DFT results

* anti-Ruddlesden-Popper Ca4P2O: derived from diffusion Monte Carlo on cohesion (with LDA's fixed nodes) and from the RPA on formation and cohesion (on r2SCAN's orbitals) cohesive energy missed by the RPA 0.24 eV per atom
* NaBaTeF in P4/nmm: derived from diffusion Monte Carlo on cohesion (with LDA's fixed nodes) and from the RPA on formation and cohesion (on r2SCAN's orbitals) cohesive energy missed by the RPA 0.16 eV per atom
* MgBe2Te3 in Cmc21: derived from diffusion Monte Carlo on cohesion (with LDA's fixed nodes) and from the RPA on formation and cohesion (on r2SCAN's orbitals) cohesive energy missed by the RPA 0.17 eV per atom
* beta-Sr2SiO4 in P21/c: derived from diffusion Monte Carlo on cohesion (with LDA's fixed nodes) and from the RPA on formation and cohesion (on r2SCAN's orbitals) cohesive energy missed by the RPA 0.23 eV per atom